Simulation summary

Calculations on a (100)-oriented surface of manganese aluminum (MnAl) (#51) (21.3 Å thick) with DFT (r2SCAN) yield a net magnetization of 1.48 μB per atom.

Calculations on MoMn$_{2}$Ga (#225) with DFT (PBEsol) yield a net magnetization of 0.25 μB per atom.

Calculations on Ga$_{2}$Al$_{3}$P$_{4}$As (#44) with PET-OMat-S+D3(BJ) (machine-learned potential) yield an incompressibility of 82 GPa.

With MVS, we obtain for RhBi2 (P-1) a density of states N(E) averaged over approximately E$_{F}$ ± 0.4 eV of 0.273 states/eV per atom.

Calculations on a (100)-oriented surface of CaPdPtGe$_{2}$ (#129) (6.5 Å thick) with hybrid DFT (HSE06) (remark: doubtful) yield a density of states N(E) averaged over approximately E$_{F}$ ± 0.2 eV of 0.471 states/eV per atom.

With DFT (r2SCAN), we obtain for a Si$_{\mathrm{Ge}}^{×}$ center (site 5 of 5) in ordered Si$_{0.5}$Ge$_{2.5}$N$_{4}$ (#6) (pure-element reservoirs, 28-atom supercell) a defect formation enthalpy ΔH$_{f}$ of -2.61 eV.

Calculations on Sb2OSSe (C2/m) with MACE-MPA-0+D3(BJ) (machine-learned potential) yield an incompressibility of 31 GPa.

Calculations on As$_{3}$Se$_{4}$ (#12) with r2SCAN+D3(BJ) yield a mass density of 5.450 g/cm³, a ⟨d$_{NN}$⟩ of 2.540 Å and an average distance from Se to its 3 nearest neighbors of 2.663 Å.

With DFT (r2SCAN), we obtain for a (100)-oriented surface of YHOSe (#11) (5.1 Å thick) a theoretical E$_{g}$^dir of 3.095 eV.

With DFT (r2SCAN), we obtain for Si substituting for Fe in L12 FePt3 (Pm-3m) (1 in 8) (remark: not the ground state) a density of states N(E) averaged over approximately E$_{F}$ ± 0.4 eV of 0.749 states/eV per atom, a spin polarisation in the vicinity of the Fermi level of -27.61 %, a total spin moment m$_{s}$ of the cell of 33.96 μB and a highest spin magnetic moment among all atomic sites of 3.611 μB.

With DFT (PBEsol), we obtain for a (100)-oriented surface of Ag$_{3}$Te (#139) (6.4 Å thick) a surface energy per unit area of 0.67 J m-2.

With DFT (PBEsol), we obtain for a (110) film of Fe2CuAl3 (about 8 Å thick, with Au for the outermost Cu) a density of states N(E) averaged over approximately E$_{F}$ ± 0.2 eV of 0.734 states/eV per atom, a spin polarisation in the vicinity of the Fermi level of -33.06 % and a highest spin magnetic moment among all atomic sites of 1.813 μB.

Calculations on InGa$_{4}$As$_{2}$Sb$_{3}$ (#22) with r2SCAN+rVV10 yield a theoretical HOMO-LUMO gap of 0.154 eV.

Calculations on MoAs (P3m1) with DFT (LDA) yield a density of states N(E) averaged over approximately E$_{F}$ ± 0.4 eV of 0.486 states/eV per atom.

Calculations on a P$_{\mathrm{O}}$ center (3-fold site) in Zr$_{3}$GeO$_{8}$ (#42) (1 out of 16) with DFT (r2SCAN) yield a substitution energy of 8.16 eV.

Calculations on a (010)-oriented PbN3Br surface (Pnma) (8.4 Å thick film) with DFT (r2SCAN) yield an electron affinity χ of 3.10 eV.

Calculations on a sheet of InGa3TeSe3 (Cm) (1 layer) with HISS yield a theoretical E$_{g}$^dir of 2.197 eV and a reciprocal of the direction-averaged inverse hole effective mass of 0.237 mₑ.

Calculations on Ti$_{6}$MoCu (#139) with DFT (r2SCAN) yield an atomic volume of 16.1 Å^3/atom.

With EAM (force field), we obtain for Co$_{5}$Ni$_{4}$Cu$_{3}$ (#8) an atomic volume of 11.3 Å^3/atom.

With HISS, we obtain for a 2D slab of LiH$_{2}$N (#15) (2L) a m$_{e}$* of 0.71 mₑ.

With r2SCAN+D3(BJ), we obtain for a 2D slab of HfZrS$_{2}$Te$_{2}$ (#10) (3L) a ⟨d$_{NN}$⟩ of 2.654 Å, a separation of the outermost nuclei along the surface normal of 16.76 Å and an average spacing between adjacent layers of 6.497 Å.

Calculations on a neutral He interstitial in Yb3Pd4 (R-3) (28-atom cell, Pd-rich) with MACE-MPA-0 (machine-learned potential) yield a defect formation enthalpy ΔH$_{f}$ of 0.22 eV.

With hybrid DFT (HSE06), we obtain for a (11$\bar{2}$0)-oriented surface of Ni$_{2}$CuAl$_{5}$ (#160) (5.6 Å thick) (remark: doubtful: it includes the strain energy of another functional's geometry) a surface energy per unit area of 1.34 J m-2.

With hybrid DFT (HSE06), we obtain for the (10-10) surface of Mg2Ag3In (P-3m1) (4.1 Å film) (remark: doubtful: it includes the strain energy of another functional's geometry) a surface energy per unit area of 0.90 J m-2.

Calculations on a B$_{\mathrm{C}}$ center (next to 2 Nb and 4 Zr) in Zr$_{3}$NbC$_{4}$ (#65) (x_B = 12.5%) with DFT (r2SCAN) yield a unit-cell edge length a of 6.608 Å, a lattice parameter b of 9.330 Å, a c-axis length of 3.298 Å, an average of the 6 shortest interatomic distances from the doping site of 2.352 Å and a volume change per atom of 1.269 %.

Calculations on a Ga$_{\mathrm{Al}}$ center (next to 6 Al and 6 Ta) in TiTa$_{5}$Al$_{2}$C$_{4}$ (#156) (1 out of 8) with DFT (PBEsol) yield a substitution energy of 0.02 eV.

With DFT (r2SCAN), we obtain for NiCu$_{3}$ (#139) a unit-cell edge length a of 3.570 Å and a c-axis length of 6.988 Å.

With DFT (r2SCAN), we obtain for a Bi$_{\mathrm{Mg}}$ center in Mg$_{2}$Sc$_{3}$MnS$_{8}$ (#166) (1 out of 4) a unit-cell edge length a of 7.617 Å, a c-axis length of 18.29 Å, an average of the 4 shortest interatomic distances from the doping site of 2.626 Å and a volume change per atom of 3.640 %.

With DFT (r2SCAN), we obtain for the (010) surface of Pb3CdSeTe3 (Amm2) (13.2 Å film) (remark: doubtful: the cell's symmetry or starting geometry may have kept it from a lower structure) a surface energy per unit area of 0.43 J m-2.

Calculations on a Hg$_{\mathrm{In}}$ center in SrMg$_{2}$PtIn (#107) (1 out of 5) with HISS yield a density of states N(E) averaged over approximately E$_{F}$ ± 0.4 eV of 0.429 states/eV per atom.

With rVV10, we obtain for La3YZn3Ga (R3m) (remark: doubtful: it includes the strain energy of another functional's geometry) a formation energy per atom of -0.40 eV per atom.

Calculations on a neutral O interstitial in ScZr2ZnN (P4/mmm) (30-atom cell) with DFT (r2SCAN) yield a maximum atomic displacement in the host lattice of 0.269 Å.